{"compound": "Sr₅SnSe₆(010) slab", "space_group": "C2/m", "system": "19.6 Å film", "method": "TM", "VBM depth below vacuum [eV]": 3.6}
{"compound": "CaZn₄Al₂", "space_group": "I4/mmm", "system": "Tl incorporated on the Al sublattice, 1 in 8", "method": "r2SCAN", "density of states N(E) averaged over approximately EF ± 0.4 eV [states/eV per atom]": 0.356}
{"compound": "ZrS (zirconium monosulfide)", "space_group": "P4/nmm", "system": "(100)-oriented surface, 8.9 Å film", "method": "LDA", "work function [eV]": 3.1}
{"compound": "ZrMoSe₄", "space_group": "Cm", "system": "sheet, 1 layer", "method": "PET-OMAD-S (machine-learned potential)", "remark": "doubtful: it includes the strain energy of another functional's geometry", "formation enthalpy [eV atom⁻¹]": -0.9}
{"compound": "Sr₂NiF₆", "space_group": "P3̄m1", "method": "r2SCAN", "bulk modulus B [GPa]": 92}
{"compound": "Y8Ti", "space_group": "I4/mmm", "method": "LDA", "remark": "doubtful: it includes the strain energy of another functional's geometry", "formation enthalpy [eV atom⁻¹]": 0.1}
{"compound": "beta-molybdenum diboride", "system": "Se incorporated on the B sublattice (site 1 of 2), 1 in 16", "method": "r2SCAN+SOC", "substitution energy E_sub [eV]": 3.4}
{"compound": "SrRuSi₃", "space_group": "I4mm", "system": "neutral Ru-site vacancy, 25-atom cell", "method": "PBEsol+DMFT", "largest local d moment surviving at long times in the paramagnet [Bohr magnetons]": 0.065, "maximum instantaneous local moment of a d shell [Bohr magnetons]": 1.367}
{"compound": "ScTi₂Ga₄(101) slab", "space_group": "I4/mmm", "system": "12.5 Å film", "method": "LDA", "remark": "doubtful: it includes the strain energy of another functional's geometry", "surface energy σ [J/m²]": 1.7}
{"compound": "B20 NiSi", "space_group": "P213", "system": "Fe substituting for Ni, 1 in 16", "method": "SevenNet-0 (machine-learned potential)", "substitution energy E_sub [eV]": -0.2}
{"compound": "Hg₂Zn₃Se₃Te₂(010) slab", "space_group": "Cm", "system": "4.2 Å film", "method": "HSE06", "conduction band minimum below the vacuum level [eV]": 3.4}
{"compound": "ZrP₂O₆F₂", "system": "neutral O-site vacancy in a sheet, 33-atom cell, from the pure elements", "method": "r2SCAN+D3(BJ)-ATM", "E_f [eV]": 4.7}
{"compound": "La₆SbTe₃S₂", "space_group": "C2/m", "method": "PBEsol", "V/N [A^3/atom]": 30}
{"compound": "Mg₅YAg₆(001) slab", "space_group": "P2/m", "system": "7.1 Å film", "method": "r2SCAN", "mean nearest-neighbour distance [Å]": 2.876, "slab thickness between the outermost nuclei [Å]": 4.797, "shortest interatomic distance [Å]": 2.802}
{"compound": "Y₃RhIn₂Al₃", "space_group": "P6̄2m", "method": "MGGAC", "remark": "doubtful", "density of states N(E) averaged over approximately EF ± 0.2 eV [states/eV per atom]": 0.349}
{"compound": "MgNi5P2", "space_group": "Immm", "system": "(010) surface, 12.7 Å film", "method": "r2SCAN", "density of states N(E) averaged over approximately EF ± 0.2 eV [states/eV per atom]": 0.585}
{"compound": "TiPtSi₂(100) slab", "space_group": "Pmn2₁", "system": "10.0 Å film", "method": "PBEsol", "remark": "doubtful: the reference from which the result counts may be unsound", "surface energy σ [J/m²]": 1.3}
{"compound": "Ta5Mo", "space_group": "P4/mmm", "system": "neutral Ta vacancy (site 1 of 3), 24-atom cell, Mo-rich", "method": "PBEsol", "E_f [eV]": 3.2}
{"compound": "MgZr₃O", "space_group": "Pm3̄m", "system": "N incorporated on the O sublattice, 1 in 8", "method": "r2SCAN", "substitution energy E_sub [eV]": 1.4}
{"compound": "W₂Mo₇Pt₃", "space_group": "Pm", "method": "PBEsol", "unit-cell parameter a [Å]": 5.565, "b lattice parameter [Å]": 3.918, "cell parameter along the c axis [Å]": 8.795}
{"compound": "La₂Sc", "system": "(110) film, about 10 Å thick", "method": "HISS", "calculated band gap [eV]": 0.0}
{"compound": "T′-lanthanum cuprate", "system": "Mg incorporated on the Cu sublattice, 1 in 5", "method": "HSE06", "density of states N(E) averaged over approximately EF ± 0.4 eV [states/eV per atom]": 0.050}
{"compound": "HfNbPtS₆", "space_group": "P3m1", "system": "neutral Pt-on-Nb antisite defect, 36-atom cell", "method": "rMS-RPBEl", "density of states N(E) averaged over approximately EF ± 0.4 eV [states/eV per atom]": 0.222}
{"compound": "MgCd₃HgTe₅", "space_group": "R3m", "method": "SCAN+rVV10", "calculated maximum bandgap in the neighbourhood of the Fermi energy [eV]": 0.390, "calculated energy of the lowest unoccupied state relative to the highest occupied state [eV]": 0.390}
{"compound": "Mg4Au3Bi", "space_group": "R-3m", "system": "Pt substituting for Au (8-fold site), 16.7% Pt", "method": "r2SCAN", "unit-cell parameter a [Å]": 4.623, "cell parameter along the c axis [Å]": 25.64, "average distance from the dopant site to its 8 nearest neighbors [Å]": 2.805, "ΔV/V (per-atom volumes) [%]": -1.869}
{"compound": "Cd₂Sn₄Zn₂O₇N", "space_group": "P1", "system": "close pair", "method": "B3LYP", "remark": "doubtful: it includes the strain energy of another functional's geometry", "defect–defect interaction energy (negative if attractive) [eV]": -0.661}
{"compound": "Co2Pt", "space_group": "C2/m", "system": "(100) surface, 11.6 Å film", "method": "PBEsol", "net magnetic moment μ [μB per atom]": 1.3}
{"compound": "HgZn₂Se₃", "space_group": "Cc", "method": "PBEsol", "lowest zone-center optical phonon frequency (negative if imaginary) [cm⁻¹]": 30.06}
{"compound": "Ba4Co3NiGa8", "space_group": "Cm", "method": "HSE06", "density of states N(E) averaged over approximately EF ± 0.4 eV [states/eV per atom]": 0.529}
{"compound": "Sr₂Pt₂InSn₃", "space_group": "Cm", "method": "r2SCAN", "formation enthalpy [eV atom⁻¹]": -0.8}
{"compound": "RbAuC2", "space_group": "P4/mmm", "system": "(110) surface, 12.6 Å film", "method": "r2SCAN", "surface energy σ [J/m²]": 0.2}
{"compound": "Ti₂RuAl₃", "space_group": "P6₃/mmc", "method": "HSE06", "remark": "doubtful: it includes the strain energy of another functional's geometry", "formation enthalpy [eV atom⁻¹]": -0.6}